[PBEsol (partly with r2SCAN force constants) + T-matrix and Boltzmann transport] wurtzite AlN (P63mc), Pt on Al's site, charge -3, Pt relaxed off the site, no free-carrier scattering, 1e20 defects/cm³ (remark: the same calculation in r2SCAN missed its lab check on dopants that give free carriers; the defect's scattering is probably a little low): average rate of phonon scattering by defects at 2 THz = 420 ns⁻¹, average rate of phonon scattering by defects at 3 THz = 230 ns⁻¹, average rate of phonon scattering by defects at 4 THz = 58 ns⁻¹, average rate of phonon scattering by defects at 6 THz = 220 ns⁻¹, average rate of phonon scattering by defects at 8 THz = 210 ns⁻¹, average rate of phonon scattering by defects at 12 THz = 170 ns⁻¹
[HSE06 (partly with r2SCAN force constants) + T-matrix and Boltzmann transport] beta-Ga2O3, F_i defect, defect charge -1, concentration 1e20 cm⁻³, carrier-phonon scattering not included (remark: the same calculation in r2SCAN missed its lab check on dopants that give free carriers; the defect's scattering is probably a little low): average rate of phonon scattering by defects at 1.5 THz = 1.5 ns⁻¹, average rate of phonon scattering by defects at 2 THz = 8.7 ns⁻¹, average rate of phonon scattering by defects at 3 THz = 35 ns⁻¹, average rate of phonon scattering by defects at 4 THz = 93 ns⁻¹, average rate of phonon scattering by defects at 6 THz = 85 ns⁻¹
[PBEsol (partly with r2SCAN force constants) + T-matrix and Boltzmann transport] cubic AsB (F-43m, no. 216), P_B defect, defect charge +2, concentration 1e20 cm⁻³, carrier-phonon scattering not included (remark: the same calculation in r2SCAN missed its lab check on dopants that give free carriers; from a small supercell, whose images affect the defect strongly): average rate of phonon scattering by defects at 1.5 THz = 0.077 ns⁻¹, average rate of phonon scattering by defects at 2 THz = 0.30 ns⁻¹, average rate of phonon scattering by defects at 3 THz = 3.2 ns⁻¹, average rate of phonon scattering by defects at 4 THz = 47 ns⁻¹, average rate of phonon scattering by defects at 6 THz = 31 ns⁻¹, average rate of phonon scattering by defects at 8 THz = 16 ns⁻¹
[r2SCAN + T-matrix and Boltzmann transport] GaP, W_Ga defect, defect charge -1, concentration 1e20 cm⁻³, carrier-phonon scattering not included (remark: this method missed its lab check on dopants that give free carriers; the defect's scattering is probably a little low): average rate of phonon scattering by defects at 0.5 THz = 0.027 ns⁻¹, average rate of phonon scattering by defects at 1 THz = 0.50 ns⁻¹, average rate of phonon scattering by defects at 1.5 THz = 3.4 ns⁻¹, average rate of phonon scattering by defects at 2 THz = 20 ns⁻¹, average rate of phonon scattering by defects at 3 THz = 53 ns⁻¹
[r2SCAN + T-matrix and Boltzmann transport] GaN, Fe_Ga defect, neutral defect with 5 unpaired electrons, concentration 1 × 10²⁰ cm⁻³ (remark: this method missed its lab check; leaves out scattering by the defect's spin or reorientation): average rate of phonon scattering by defects at 1 THz = 0.013 ns⁻¹, average rate of phonon scattering by defects at 1.5 THz = 0.064 ns⁻¹, average rate of phonon scattering by defects at 2 THz = 0.19 ns⁻¹, average rate of phonon scattering by defects at 3 THz = 0.85 ns⁻¹, average rate of phonon scattering by defects at 4 THz = 2.5 ns⁻¹, average rate of phonon scattering by defects at 6 THz = 6.4 ns⁻¹
[PBEsol (partly with r2SCAN force constants) + T-matrix and Boltzmann transport] rhombohedral GaInO4Zn (R3m, no. 160), As_Zn defect, ordered structure, +1 charge state, defect concentration 1×10²⁰ cm⁻³, electron-phonon scattering neglected (remark: the same calculation in r2SCAN missed its lab check on dopants that give free carriers; the defect's scattering is probably a little low; the real, disordered material conducts heat much less well; rough, as it relaxed to another structure than r2SCAN's; that move may be an artifact of one k-point): average rate of phonon scattering by defects at 0.5 THz = 0.21 ns⁻¹, average rate of phonon scattering by defects at 1 THz = 5.5 ns⁻¹, average rate of phonon scattering by defects at 1.5 THz = 120 ns⁻¹, average rate of phonon scattering by defects at 2 THz = 160 ns⁻¹, average rate of phonon scattering by defects at 3 THz = 66 ns⁻¹, average rate of phonon scattering by defects at 4 THz = 55 ns⁻¹
[r2SCAN + T-matrix and Boltzmann transport] 3C-CSi, Fe_i defect, neutral defect with 2 unpaired electrons, concentration 1 × 10²⁰ cm⁻³ (remark: this method missed its lab check; leaves out scattering by the defect's spin or reorientation): average rate of phonon scattering by defects at 2 THz = 0.68 ns⁻¹, average rate of phonon scattering by defects at 3 THz = 6.6 ns⁻¹, average rate of phonon scattering by defects at 4 THz = 130 ns⁻¹, average rate of phonon scattering by defects at 6 THz = 190 ns⁻¹, average rate of phonon scattering by defects at 8 THz = 120 ns⁻¹, average rate of phonon scattering by defects at 12 THz = 120 ns⁻¹
[HSE06 (partly with r2SCAN force constants) + T-matrix and Boltzmann transport] Si, vanadium at a substitutional site, q = -1, S = 2/2, without phonon–carrier scattering, n_def = 1×10²⁰ cm⁻³ (remark: the same calculation in r2SCAN missed its lab check on dopants that give free carriers; leaves out scattering by the defect's spin or reorientation; from a small supercell, whose images affect the defect strongly): average rate of phonon scattering by defects at 1 THz = 0.22 ns⁻¹, average rate of phonon scattering by defects at 1.5 THz = 1.3 ns⁻¹, average rate of phonon scattering by defects at 2 THz = 5.3 ns⁻¹, average rate of phonon scattering by defects at 3 THz = 260 ns⁻¹, average rate of phonon scattering by defects at 4 THz = 200 ns⁻¹, average rate of phonon scattering by defects at 6 THz = 110 ns⁻¹
[r2SCAN + T-matrix and Boltzmann transport] zinc-blende GaAs (F-43m), Al on Ga's site, neutral, 1e20 defects/cm³ (remark: this method missed its lab check): average rate of phonon scattering by defects at 0.5 THz = 0.0042 ns⁻¹, average rate of phonon scattering by defects at 1 THz = 0.076 ns⁻¹, average rate of phonon scattering by defects at 1.5 THz = 0.52 ns⁻¹, average rate of phonon scattering by defects at 2 THz = 3.6 ns⁻¹, average rate of phonon scattering by defects at 3 THz = 29 ns⁻¹, average rate of phonon scattering by defects at 4 THz = 5.7 ns⁻¹
[PBEsol (partly with r2SCAN force constants) + T-matrix and Boltzmann transport] zinc-blende AlP, Ta_Al defect, neutral defect with 2 unpaired electrons, concentration 1 × 10²⁰ cm⁻³ (remark: the same calculation in r2SCAN missed its lab check; leaves out scattering by the defect's spin or reorientation): average rate of phonon scattering by defects at 1 THz = 2.4 ns⁻¹, average rate of phonon scattering by defects at 1.5 THz = 38 ns⁻¹, average rate of phonon scattering by defects at 2 THz = 520 ns⁻¹, average rate of phonon scattering by defects at 3 THz = 82 ns⁻¹, average rate of phonon scattering by defects at 4 THz = 91 ns⁻¹, average rate of phonon scattering by defects at 6 THz = 67 ns⁻¹
[HSE06 (partly with r2SCAN force constants) + T-matrix and Boltzmann transport] AlAs, H_As defect, neutral, off-site H, vacancy–interstitial-like, defect concentration 1×10²⁰ cm⁻³ (remark: the same calculation in r2SCAN missed its lab check): average rate of phonon scattering by defects at 0.5 THz = 0.079 ns⁻¹, average rate of phonon scattering by defects at 1 THz = 1.5 ns⁻¹, average rate of phonon scattering by defects at 1.5 THz = 11 ns⁻¹, average rate of phonon scattering by defects at 2 THz = 60 ns⁻¹, average rate of phonon scattering by defects at 3 THz = 76 ns⁻¹, average rate of phonon scattering by defects at 4 THz = 91 ns⁻¹
[r2SCAN + T-matrix and Boltzmann transport] cubic C (Fd-3m, no. 227), Cd_C defect, defect charge -2, concentration 1e20 cm⁻³, carrier-phonon scattering not included (remark: this method missed its lab check on dopants that give free carriers): average rate of phonon scattering by defects at 4 THz = 11 ns⁻¹, average rate of phonon scattering by defects at 6 THz = 1300 ns⁻¹, average rate of phonon scattering by defects at 8 THz = 93 ns⁻¹, average rate of phonon scattering by defects at 12 THz = 61 ns⁻¹, average rate of phonon scattering by defects at 16 THz = 120 ns⁻¹, average rate of phonon scattering by defects at 24 THz = 120 ns⁻¹
[PBEsol (partly with r2SCAN force constants) + T-matrix and Boltzmann transport] Ge, Sb_Ge defect, defect charge +1, concentration 1e20 cm⁻³, carrier-phonon scattering not included (remark: the same calculation in r2SCAN missed its lab check on dopants that give free carriers; the host's gap nearly or wholly closes in this functional): average rate of phonon scattering by defects at 0.5 THz = 0.0084 ns⁻¹, average rate of phonon scattering by defects at 1 THz = 0.21 ns⁻¹, average rate of phonon scattering by defects at 1.5 THz = 3.9 ns⁻¹, average rate of phonon scattering by defects at 2 THz = 27 ns⁻¹, average rate of phonon scattering by defects at 3 THz = 15 ns⁻¹, average rate of phonon scattering by defects at 4 THz = 4.3 ns⁻¹
[HSE06 (partly with r2SCAN force constants) + T-matrix and Boltzmann transport] wurtzite ZnO (P63mc), Mg on Zn's site, neutral, 1e20 defects/cm³ (remark: the same calculation in r2SCAN missed its lab check; the longest shear waves are probably too slow): average rate of phonon scattering by defects at 0.5 THz = 0.0054 ns⁻¹, average rate of phonon scattering by defects at 1 THz = 0.076 ns⁻¹
[r2SCAN + T-matrix and Boltzmann transport] AsIn, Si_As defect, defect charge -1, concentration 1e20 cm⁻³, carrier-phonon scattering not included (remark: this method missed its lab check on dopants that give free carriers; the defect's scattering is probably a little low; the host's gap nearly or wholly closes in this functional): average rate of phonon scattering by defects at 0.5 THz = 0.015 ns⁻¹, average rate of phonon scattering by defects at 1 THz = 0.42 ns⁻¹, average rate of phonon scattering by defects at 1.5 THz = 14 ns⁻¹, average rate of phonon scattering by defects at 2 THz = 11 ns⁻¹
[r2SCAN + T-matrix and Boltzmann transport] zinc-blende GeSi (F-43m), Br on Ge's site, ordered model, charge +1, no free-carrier scattering, 1e20 defects/cm³ (remark: this method missed its lab check on dopants that give free carriers; rough, as its electronic state depends on the k-points; the real, disordered material conducts heat much less well; rough, as an atom is too loosely held to be harmonic): average rate of phonon scattering by defects at 0.5 THz = 0.075 ns⁻¹, average rate of phonon scattering by defects at 1 THz = 1.5 ns⁻¹, average rate of phonon scattering by defects at 1.5 THz = 85 ns⁻¹, average rate of phonon scattering by defects at 2 THz = 100 ns⁻¹, average rate of phonon scattering by defects at 3 THz = 95 ns⁻¹, average rate of phonon scattering by defects at 4 THz = 100 ns⁻¹
[PBEsol (partly with r2SCAN force constants) + T-matrix and Boltzmann transport] MgO, Bi_Mg defect, defect charge +1, concentration 1e20 cm⁻³, carrier-phonon scattering not included (remark: the same calculation in r2SCAN missed its lab check on dopants that give free carriers; the defect's scattering is probably a little low): average rate of phonon scattering by defects at 2 THz = 12 ns⁻¹, average rate of phonon scattering by defects at 3 THz = 480 ns⁻¹, average rate of phonon scattering by defects at 4 THz = 180 ns⁻¹, average rate of phonon scattering by defects at 6 THz = 92 ns⁻¹, average rate of phonon scattering by defects at 8 THz = 150 ns⁻¹, average rate of phonon scattering by defects at 12 THz = 230 ns⁻¹
[r2SCAN + T-matrix and Boltzmann transport] monoclinic ZrO2 (P21/c), vacancy on O's site, threefold O site, charge +2, no free-carrier scattering, 1e20 defects/cm³ (remark: this method missed its lab check on dopants that give free carriers; the defect's scattering is probably a little low; the host's anharmonic force constants fit less well than usual; a lower structure may have been missed; this charge state may not be the stable one): average rate of phonon scattering by defects at 1.5 THz = 2.9 ns⁻¹, average rate of phonon scattering by defects at 2 THz = 8.9 ns⁻¹, average rate of phonon scattering by defects at 3 THz = 68 ns⁻¹, average rate of phonon scattering by defects at 4 THz = 120 ns⁻¹, average rate of phonon scattering by defects at 6 THz = 140 ns⁻¹, average rate of phonon scattering by defects at 8 THz = 160 ns⁻¹
[r2SCAN + T-matrix and Boltzmann transport] TeZn, Cd_Zn defect, uncharged defects, concentration 1×10^20 cm^-3 (remark: this method missed its lab check; a lower structure may have been missed; this charge state may not be the stable one): average rate of phonon scattering by defects at 0.5 THz = 0.033 ns⁻¹, average rate of phonon scattering by defects at 1 THz = 2.7 ns⁻¹, average rate of phonon scattering by defects at 1.5 THz = 42 ns⁻¹, average rate of phonon scattering by defects at 2 THz = 18 ns⁻¹
[PBEsol (partly with r2SCAN force constants) + T-matrix and Boltzmann transport] cubic BP, As_B defect, uncharged defects, concentration 1×10^20 cm^-3 (remark: the same calculation in r2SCAN missed its lab check; rough, as its electronic state depends on the k-points): average rate of phonon scattering by defects at 1.5 THz = 0.51 ns⁻¹, average rate of phonon scattering by defects at 2 THz = 2.4 ns⁻¹, average rate of phonon scattering by defects at 3 THz = 220 ns⁻¹, average rate of phonon scattering by defects at 4 THz = 110 ns⁻¹, average rate of phonon scattering by defects at 6 THz = 78 ns⁻¹, average rate of phonon scattering by defects at 8 THz = 110 ns⁻¹
[HSE06 (partly with r2SCAN force constants) + T-matrix and Boltzmann transport] cubic In2O3, Fe_i defect, q = +3, S = 5/2, without phonon–carrier scattering, n_def = 1×10²⁰ cm⁻³ (remark: the same calculation in r2SCAN missed its lab check on dopants that give free carriers; the defect's scattering is probably a little low; leaves out scattering by the defect's spin or reorientation): average rate of phonon scattering by defects at 0.5 THz = 0.52 ns⁻¹, average rate of phonon scattering by defects at 1 THz = 23 ns⁻¹, average rate of phonon scattering by defects at 1.5 THz = 300 ns⁻¹, average rate of phonon scattering by defects at 2 THz = 100 ns⁻¹, average rate of phonon scattering by defects at 3 THz = 180 ns⁻¹, average rate of phonon scattering by defects at 4 THz = 160 ns⁻¹
[HSE06 (partly with r2SCAN force constants) + T-matrix and Boltzmann transport] InP, Al_i defect, defect charge +3, concentration 1e20 cm⁻³, carrier-phonon scattering not included (remark: the same calculation in r2SCAN missed its lab check on dopants that give free carriers; the defect's scattering is probably a little low): average rate of phonon scattering by defects at 0.5 THz = 0.015 ns⁻¹, average rate of phonon scattering by defects at 1 THz = 0.80 ns⁻¹, average rate of phonon scattering by defects at 1.5 THz = 25 ns⁻¹, average rate of phonon scattering by defects at 2 THz = 91 ns⁻¹, average rate of phonon scattering by defects at 3 THz = 65 ns⁻¹
[HSE06 (partly with r2SCAN force constants) + T-matrix and Boltzmann transport] α-Al2O3 (R-3c), vacancy on O's site, neutral, 1e20 defects/cm³ (remark: the same calculation in r2SCAN missed its lab check; a lower structure may have been missed; this charge state may not be the stable one): average rate of phonon scattering by defects at 2 THz = 0.26 ns⁻¹, average rate of phonon scattering by defects at 3 THz = 1.3 ns⁻¹, average rate of phonon scattering by defects at 4 THz = 5.0 ns⁻¹, average rate of phonon scattering by defects at 6 THz = 85 ns⁻¹, average rate of phonon scattering by defects at 8 THz = 78 ns⁻¹, average rate of phonon scattering by defects at 12 THz = 70 ns⁻¹
[HSE06 (partly with r2SCAN force constants) + T-matrix and Boltzmann transport] wurtzite BeO (P63mc, no. 186), S_O defect, uncharged defects, concentration 1×10^20 cm^-3 (remark: the same calculation in r2SCAN missed its lab check): average rate of phonon scattering by defects at 3 THz = 0.38 ns⁻¹, average rate of phonon scattering by defects at 4 THz = 1.5 ns⁻¹, average rate of phonon scattering by defects at 6 THz = 16 ns⁻¹, average rate of phonon scattering by defects at 8 THz = 120 ns⁻¹, average rate of phonon scattering by defects at 12 THz = 78 ns⁻¹, average rate of phonon scattering by defects at 16 THz = 73 ns⁻¹